DFT results

- CsCl-type iron rhodium: r2SCAN meta-GGA plasma frequency 5.59 eV, rms Fermi velocity 4.32 ×10⁵ m/s, resistivity times mean free path 9.34 ×10⁻¹⁶ Ω m², spin polarisation of current 42 %
- La₂CoGa₄Sn₂ [I4/mmm]: r2SCAN meta-GGA resistivity times mean free path along worst axis 27.5 ×10⁻¹⁶ Ω m²
- SrInPuCl6 [P-31c]: r2SCAN+rVV10 magnetisation 0.20 T
- Mg₇Al [Fm3̄m]: r2SCAN meta-GGA states at the Fermi level 0.39 per eV per atom
- Zn₂(TeO₃)Br₂ [Pccn]: r2SCAN+rVV10 shifted to the HSE06 gap refractive index at long wavelengths 1.95, electronic permittivity 3.80, refractive index at 589 nm 2.00, birefringence at long wavelengths 0.036, birefringence at 589 nm 0.041, Abbe number 24
- Tm₂Cu₂In [P4/mbm]: r2SCAN meta-GGA field gradient Vzz (Cu) 4.02 ×10²¹ V/m², field gradient's asymmetry (Cu) 0.93, quadrupole coupling size (Cu) 21.4 MHz, highest NQR line (Cu) 12.1 MHz, field gradient Vzz (In) 9.92 ×10²¹ V/m², field gradient's asymmetry (In) 0.00
- Ba2CuF6 [I4/mmm]: r2SCAN shifted to the HSE06 gap onset of direct absorption at 1 per μm 4.36 eV, calculated onset above band gap 0.56 eV, onset of direct absorption at 10 per μm 4.41 eV, direct absorption at 589 nm 0.00 per μm, efficiency of an ideal solar cell 0.5 μm thick by direct absorption 0.0 %
- CaPtIn₂ [Cmcm]: r2SCAN meta-GGA field gradient Vzz (Ca) 3.31 ×10²¹ V/m², field gradient's asymmetry (Ca) 0.86, quadrupole coupling size (Ca) 3.26 MHz, highest NQR line (Ca) 0.644 MHz, field gradient Vzz (In) 7.72 ×10²¹ V/m², field gradient's asymmetry (In) 0.30
- C14H22CoN4O12 [P-1]: r2SCAN+rVV10 volume 8.8 Å³/atom
- Fr₂AuO₂ [I4/mmm]: r2SCAN+rVV10 volume 28.1 Å³/atom
- AgCoO₃ [P1̄]: r2SCAN+U field gradient Vzz (Ag) -8.81 ×10²¹ V/m², field gradient's asymmetry (Ag) 0.42, field gradient Vzz (Co) -2.55 ×10²¹ V/m², field gradient's asymmetry (Co) 0.26, quadrupole coupling size (Co) 25.9 MHz, highest NQR line (Co) 5.51 MHz
- CsK₂Au₃As₂ [R3̄m]: r2SCAN+rVV10 electron mass (in the ab plane) 0.18 m_e, electron mass (along c) 0.50 m_e